Computed values

Calculations on rock salt Ga0.75Sc0.25N with La on 8.33% of the cation sites (stress-free, one quasi-random Ga32Sc12La4N48 cell) with PBEsol (remark: not checked against measurements) yield a lattice constant a of 4.462 Å.

Calculations on a C atom (in C6H16HfN2; bonded to 3 H and N; one of 2 alike) of the adsorbed product of the step O-H* + O-Hf(NEtMe)3* → (O)2Hf(NEtMe)2* + HNEtMe (earlier: Hf(NEtMe)4 binds at O-H and loses NEtMe as HNEtMe) on α-cristobalite SiO2(101) with 4.9 single silanols per nm² (coverage 0.61 per nm²) with HSE06 ΔSCF on r2SCAN+rVV10 geometries (remark: not checked against measurements; the product may have lower forms) yield a C 1s core-level shift relative to C bonded to 3 H and one N in gas-phase Hf(NEtMe)4 of 0.48 eV.

Calculations on an O vacancy near the SiO<sub>2</sub>/Si<sub>3</sub>N<sub>4</sub> interface (site in the amorphous SiO<sub>2</sub> film, 0.2 Å off interface 2, CN = 2 (Si), electron chemical potential at the a-Si<sub>3</sub>N<sub>4</sub> VBM, with respect to O<sub>2</sub> molecules) with HSE06 (remark: one site in one model; not checked against measurements) yield a formation energy of the 0 charge state of 4.41 eV.

With PBEsol, we obtain for a single Mo adatom on the Pd(111) surface (remark: the same calculation in r2SCAN+rVV10 missed its lab check on barriers; functionals disagree on its spin) a surface migration energy by the hopping mechanism, easiest direction of 0.103 eV.

With r2SCAN molecular dynamics, we obtain for one impact of a neutral 25 eV He atom on bare (100) face of W (incident along the normal, on a line that passes 1.87 Å from W at the top and 1.94 Å from W at the top, slab at 0 K) (remark: one trajectory, not a mean) a deepest penetration of the helium projectile beneath the uppermost slab atom (negative if it stays above that atom) of 0.56 Å, a minimum projectile–W distance along the trajectory of 1.02 Å and a maximum W recoil energy in the slab of 1.73 eV.

With PBEsol + transition-state theory with r2SCAN vibrations, we obtain for ZrAl (Cmcm) (off-stoichiometric, +0.2 at.% Zr) (remark: the same calculation in r2SCAN missed its lab check on diffusion in compounds; a lower path may exist) an Arrhenius activation energy of the b-axis net-transport diffusion coefficient (not the tracer one) of Al at 300 °C of 3.27 eV, a log10 of the mass-transport (non-tracer) diffusion coefficient of Al along the b axis in cm²/s at 100 °C of -47.7, a log10 of the mass-transport (non-tracer) diffusion coefficient of Al along the b axis in cm²/s at 300 °C of -32.3 and a log10 of the mass-transport (non-tracer) diffusion coefficient of Al along the b axis in cm²/s at 400 °C of -28.0.

With r2SCAN on HSE06 geometries, we obtain for a N–N defect pair (N<sub>i</sub>–N<sub>i</sub>) in hexagonal GaN (charge +1, spin 1/2, about C1 symmetry, nucleus: Ga with 4 N at 1.85 to 2.01 Å and 2 Ga at 2.72 to 2.73 Å, 1.85 Å from the atom with the most spin) a spin density integrated over the atom's Voronoi cell of 0.007 electrons.

Calculations on B<sub>2</sub>H<sub>6</sub> on the Si(100)-(2×1):Cl surface, one Cl on every dimer atom (non-dissociative adsorption, θ = 0.85 nm⁻²) with r2SCAN+rVV10 (remark: not checked against measurements) yield an E<sub>slab</sub>+ads − E<sub>slab</sub> − E<sub>ads</sub>,free of -0.19 eV.

With PBE0-D3(BJ), we obtain for the gas-phase reaction AsHCl2 → AsCl2 + H an As-H bond length to the leaving ligand in the reactant of 1.527 Å, a total WMBO to the leaving ligand of 0.95, a relaxed force constant of the bond that breaks of 271 N/m, a sum of Bader atomic charges over the leaving ligand in the reactant of -0.25 e and an electronic bond dissociation energy without fragment relaxation of 280 kJ mol⁻¹.

Calculations on the (210) surface plane of RuAl (Pm-3m) (outer planes as cut: Al/Ru/Al/Ru at depths of 0.0/0.7/1.3/2.0 Å) with r2SCAN+rVV10//rev-vdW-DF2 (remark: not checked against measurements) yield a γ<sub>surf</sub> (at mid-range chemical potentials) of 2.55 J/m^2.

Calculations on a t-HfO<sub>2</sub> (110) slab in vacuum (P42/nmc, 6 cation layers) (top and bottom surfaces each with 2 additional O bonded as peroxide per 26 Å² in-plane cell, indices in the 3.6 × 3.6 × 5.2 Å basis) with one-shot HSE06 on r2SCAN+rVV10 orbitals and geometries (remark: not checked against measurements; the k-mesh can miss a band edge) yield a mean ionization potential (IP) of the top and bottom surfaces of 8.11 eV, an electron affinity referenced to the mean vacuum level of the two surfaces of 3.08 eV and a calculated band-gap energy (counting any surface states) of 5.01 eV.

With scalar-relativistic r2SCAN, we obtain for a single gas-phase pair of neutral Ar and Xe atoms (lowest electronic state identified) a HOMO energy at 0.25 Å of -3.50 eV, a HOMO energy at 0.3 Å of -3.90 eV, a HOMO energy at 0.35 Å of -3.96 eV, a HOMO energy at 0.4 Å of -4.13 eV, a HOMO energy at 0.45 Å of -4.03 eV and a HOMO energy at 0.5 Å of -3.68 eV.

With r2SCAN+rVV10, we obtain for the short-circuited TiB<sub>2</sub>/wz-Al<sub>0.67</sub>Sc<sub>0.33</sub>N/TiB<sub>2</sub> heterostructure (B-terminated electrodes, all layers (0001)-oriented) (thickness 8 cation layers, zigzag-chain ordering of the minority cation, TiB<sub>2</sub> in the AlB<sub>2</sub> structure strained to the film's in-plane lattice, single domain, abrupt interfaces) (remark: not checked against measurements) a mean out-of-plane polar cation–anion displacement δ<sub>z</sub> in the bulk crystal of 0.50 Å.

With r2SCAN, we obtain for Al on C's site in Si2CN4 (Aea2) (remark: the spin is unsure) an Al site-projected magnetic moment inside the PAW augmentation sphere, defect charge 0 of -0.02 μ_B.

Calculations on an O atom (neighbours Zn at 2.02 Å (which has 4 O), In at 2.11 Å (4 O), In at 2.24 Å (6 O), In at 2.30 Å (6 O); 5.44 Å from the defect) at an O vacancy (charge +1; the missing O was bonded to 2 In, 1 Ga and 1 Zn; nearest metals In at 2.4 Å, In at 2.4 Å, Zn at 2.5 Å, Ga at 2.7 Å and Ga at 3.2 Å) in amorphous multicomponent oxide with In, Ga and Zn cations in a mole ratio of 2:1:3 with LAK on r2SCAN geometries (remark: a learned potential made the glass; it may ionize in a larger cell; this form is never the stable one in HSE06) yield a s-orbital spin population in the atom's PAW sphere of 0.007 electrons and an α minus β p-electron population in the atom's PAW sphere of 0.065 electrons.

Calculations on near-surface F diffusion into the Si-terminated (112) slab of tetragonal MoSi<sub>2</sub> (F areal density 1.2 nm⁻², from the energetically preferred site in the top 2.15 Å to that 2.15–4.3 Å below the surface) with r2SCAN+rVV10 on rescaled rev-vdW-DF2 geometries (remark: not checked against measurements; a host atom moved far off its site) yield an energy barrier for the entire pathway, neglecting zero-point vibrational energy of 3.06 eV.

Calculations on Bernal-stacked bilayer BN in the parallel Ab Bc configuration (P<sub>⊥</sub> = 1 GPa, sites bottom → top, anions uppercase) with rev-vdW-DF2 with spin-orbit coupling (remark: not checked against measurements) yield a difference in mean electrostatic potential at the atomic sites (upper layer minus lower) of 160.0 mV.

Calculations on YPdGa (Pnma) (DFT-r2SCAN optimised structure, b<sub>0</sub> < a<sub>0</sub> < c<sub>0</sub>) with HSE06 + Boltzmann transport with a constant relaxation time (remark: the same calculation in r2SCAN missed its lab check on Hall coefficients for a constant mean free path) yield an ordinary Hall coefficient R<sub>0</sub> at 295 K in a weak field parallel to a (negative for electron-like carriers) of -0.456 ×10⁻¹⁰ m³/C, an ordinary R<sub>H</sub> at 295 K (H ∥ b, low-field limit, negative if electron-like) of -3.40 ×10⁻¹⁰ m³/C, a low-field ordinary R<sub>H</sub> (295 K, H ∥ c) of -0.550 ×10⁻¹⁰ m³/C and a direction-averaged initial slope dρ_H/dB of the ordinary Hall resistivity at 295 K (negative if electron-like) of -1.47 ×10⁻¹⁰ m³/C.

With HSE06 (partly with r2SCAN force constants) + T-matrix and Boltzmann transport, we obtain for a Sb-for-Zn substitution in ZnInGaO<sub>4</sub> (R3m) (ordered structure, charge state +1, phonon-carrier scattering neglected, defect concentration 1×10²⁰ cm⁻³, directionally averaged) (remark: the same calculation in r2SCAN missed its lab check on dopants that give free carriers; the real, disordered material conducts heat much less well) a κ<sub>L</sub> (300 K, defect mass perturbation only) of 22.7 W/m·K.

With r2SCAN with semicore states, we obtain for an O atom (bonded to 2 In and 1 Zn at 1.99 to 2.12 Å) in amorphous In-Zn oxide (In:Zn = 1:1) (defect-free, quenched sample 1) (remark: such values missed their lab check; a learned potential made the glass; the sign means little, as η is near 1) a C_Q (e²qQ/h) of ¹⁷O of -3.43 MHz.

With CCSD(T)//ωB97X-D3(BJ), we obtain for the gas-phase dissociative ionization e⁻ + AlCl(OMe) → Al(OMe)⁺ + Cl + 2 e⁻ (remark: not checked against measurements) a thermochemical threshold at 0 K of 11.67 eV.

Calculations on polar orthorhombic (Pca21) HfO<sub>2</sub> with Mg on 6.25% of the cation sites and Ta on 12.5% of the cation sites (cell and ions relaxed to zero stress, single Hf<sub>26</sub>Ta<sub>4</sub>Mg<sub>2</sub>O<sub>64</sub> SQS cell) with r2SCAN (remark: not checked against measurements) yield a bulk modulus (Voigt–Reuss–Hill average) of 198 GPa and a Hill average of the shear modulus, μ<sub>H</sub> of 109 GPa.

Calculations on O at the Ru(0001)/TiN(001) coincidence interface (Γ = 1/1.01 atoms/nm², 16:11 interface supercell, twisted by 4.3°, TiN lattice strained 3.1% and -0.2%) with r2SCAN (remark: this method missed its lab check; an idealized interface, with no sites tried inside the TiN) yield a change in Griffith work of interfacial separation per solute atom (Rice-Wang, negative if embrittling), solute on the TiN fracture surface of -2.00 eV and an areal change in work of separation caused by the solute (negative if embrittling), solute on the TiN fracture surface of -0.32 J/m^2.

With HSE06 + a hydrogenic model with r2SCAN's band mass, we obtain for a Br-for-O substitution in β-Ga<sub>2</sub>O<sub>3</sub> (Wyckoff position 4i, 3-fold coordinated by Ga, average bond length 1.91 Å) (remark: the host's gap may be too narrow; this method missed its lab check) an ε(+/0) − E<sub>v</sub> of 4.19 eV and an E<sub>c</sub> − ε(+/0) of 0.03 eV.

Calculations on migration of the Si interstitial in Ta<sub>4</sub>N<sub>5</sub> (I4/m) with r2SCAN yield a Bader charge on Si in the most stable configuration of 3.09 e, a m_Si, lowest-energy state of 0.0 μ_B, a defect relaxation volume in the ground state of 3.6 Å³ and a minimum Si-N distance in the ground state of 1.92 Å.

With LAK on r2SCAN geometries, we obtain for the O atom (of those within 4 Å) whose 1s level changes most at an O vacancy holding two H (charge 0) in amorphous In-Ga-Zn oxide (In:Ga:Zn = 5:1:6) (remark: such values missed their lab check; a learned potential made the glass; some sites include a lasting rearrangement of the glass) a mean magnitude of the ¹⁷O quadrupolar coupling constant C_Q over 4 sites of 2.16 MHz, a lowest absolute value of C_Q(¹⁷O) across 4 sites of 1.49 MHz, a maximum magnitude of the ¹⁷O quadrupolar coupling constant C_Q over 4 sites of 2.98 MHz and a variability (1 SD) in the magnitude of the ¹⁷O QCC (C_Q) across 4 sites of 0.62 MHz.

Calculations on gaseous AlMe(NHtBu) (name: (tert-butylamido)(methyl)aluminium) with binary-encounter-Bethe (BEB) theory on Hartree-Fock orbitals with an ωB97M-V threshold (remark: not checked against measurements) yield a σ<sub>ion</sub> (total, electron impact, 50 eV) of 18.3 Å², a σ<sub>ion</sub> (total, electron impact, 70 eV) of 19.1 Å², a σ<sub>ion</sub> (total, electron impact, 100 eV) of 18.4 Å², a σ<sub>ion</sub> (total, electron impact, 200 eV) of 14.4 Å², a σ<sub>ion</sub> (total, electron impact, 500 eV) of 8.31 Å² and a σ<sub>ion</sub> (total, electron impact, 1000 eV) of 5.01 Å².

With HSE06, we obtain for (Al,Ce):HfO<sub>2</sub>, tetragonal P42/nmc, 6.25% Al plus 3.12% Ce cation-site substitution with compensating vacancies on 1.56% of O sites (cell and ions relaxed to zero stress, single Hf<sub>29</sub>Al<sub>2</sub>CeO<sub>63</sub> SQS cell) (remark: not checked against measurements; the tetragonal cell is distorted, and is tetragonal only on average) a min(a<sub>pc</sub>, b<sub>pc</sub>, c<sub>pc</sub>) of 5.063 Å, a median of the three pseudocubic lattice parameters of 5.085 Å and a largest of the three pseudocubic cell lengths of 5.208 Å.

With r2SCAN+rVV10, we obtain for the reaction Ru(EtCp)2 → C14H17Ru* + H* (by C-H scission; Ru(EtCp)2 = bis(ethylcyclopentadienyl)ruthenium) at a full inhibitor layer of benzotriazole (bound by benzotriazole → C6H5N3*; 1.9 per nm²) on bare Ru(0001) slab (1.57 nm² of surface per supercell) a q<sub>Bader</sub> of the reacting Ru atom at the transition state of 0.09 e, a q<sub>Bader</sub> of the reacting C atom at the transition state of -0.26 e and a q<sub>Bader</sub> of the reacting H atom at the transition state of 0.00 e.

With r2SCAN+rVV10, we obtain for Mg-doped Pbcn HfO<sub>2</sub> (3.12 cat.% Mg) with compensating O vacancies on 1.56% of O sites (ε<sub>xx</sub> = ε<sub>yy</sub> = -2% referred to the polar phase's (001) plane, this phase's own lowest-energy orientation, one SQS realization, Hf<sub>31</sub>MgO<sub>63</sub>) an average Bader charge of Mg of 1.76 e, an average Bader charge of Hf of 2.73 e and an average Bader charge of O of -1.37 e.

With scalar-relativistic LDA, we obtain for a single gas-phase pair of neutral Ni and Sb atoms (head-on impact, CM-frame energies, lowest electronic state obtained) (remark: not checked against measurements) a minimum interatomic separation R<sub>min</sub> in a collision at 1 eV of 1.724 Å, a minimum interatomic separation R<sub>min</sub> in a collision at 3 eV of 1.662 Å, a minimum interatomic separation R<sub>min</sub> in a collision at 10 eV of 1.524 Å, a minimum interatomic separation R<sub>min</sub> in a collision at 30 eV of 1.332 Å, a minimum interatomic separation R<sub>min</sub> in a collision at 100 eV of 1.089 Å and a minimum interatomic separation R<sub>min</sub> in a collision at 300 eV of 0.861 Å.

With LAK on r2SCAN geometries, we obtain for an O atom (neighbours Ga at 1.78 Å (which has 4 O), In at 2.06 Å (5 O); 2.62 Å from the defect) at interstitial H (charge -1; as H on metal; nearest metals In at 1.8 Å, In at 1.9 Å, Ga at 2.7 Å, Ga at 3.2 Å and In at 3.4 Å) in amorphous multicomponent oxide with In, Ga and Zn cations in a mole ratio of 2:2:1 (remark: such values missed their lab check; a learned potential made the glass; usually not the lowest form at this charge) a C_Q (e²qQ/h) of ¹⁷O of 4.32 MHz and a quadrupolar asymmetry of 0.60.